Computed values

At the HSE06 hybrid DFT level, the (11-20) face of ordered Mg0.25Zn0.75Se0.75Te0.25 (P3m1) (film 6.2 angstroms in thickness) shows a surface energy per unit area of 0.32 J m-2.
According to DFT (PBEsol), the (010) surface of La2NiPtO6 (P21/c) (11.3 Å film) has a surface energy per unit area of 1.22 J m-2.
At the HSE06 hybrid DFT level, the (110) surface of Ti2NiAu (P4mm) (6.7 Å film) (remark: doubtful: it includes the strain energy of another functional's geometry) shows a surface energy per unit area of 1.69 J m-2.
According to AM05, the (110) face of Sc4PtIn3 (P4/mmm) (film 6.8 angstroms in thickness) (remark: doubtful: it includes the strain energy of another functional's geometry) has a surface energy per unit area of 1.21 J m-2.